Simulation summary

Task: estimate the LAK with a full core hole on r2SCAN geometries result for an O atom (neighbours Ga at 1.98 Å (which has 5 O), In at 2.08 Å (4 O), In at 2.16 Å (6 O), In at 2.32 Å (7 O); 4.0 Å from the defect) at an O vacancy (charge +2; the missing O was bonded to 1 In, 2 Ga and 1 Zn; nearest metals Ga at 2.2 Å, Ga at 2.2 Å, In at 2.3 Å, Zn at 2.7 Å and In at 3.3 Å) in amorphous form of InGaZnO4 (1 eV broadening, energies calibrated against the measured ZnO peak) (remark: not checked against measurements; a learned potential made the glass).
Answer: maximum cross-section σ_max of the 1st of 2 O K-edge absorption peaks 1.04 Mb and O K-edge XANES peak height (absolute cross section, 2nd of 2 peaks) 0.66 Mb